First-principles data

The recoil ejection of O from the surface of chlorinated m-HfO2(-111) with 2.3 terminal Cl and 6.9 bridging Cl per nm² (T = 0 K, cell area A = 1.31 nm², E_recoil = 13.65 eV, outward and ⊥ surface, O bound to 4 substrate Hf atoms, height −3.14 Å relative to the topmost atom, single trajectory) was studied in r2SCAN molecular dynamics, where its normal translational energy En of O at time 40.7 fs equals 3.31 eV, its normal translational energy En of O at time 49.42 fs equals 2.78 eV, its normal translational energy En of O at time 57.36 fs equals 2.26 eV, its normal translational energy En of O at time 67.59 fs equals 2.12 eV, its normal translational energy En of O at time 77.73 fs equals 2.23 eV and its normal translational energy En of O at time 87.86 fs equals 2.16 eV.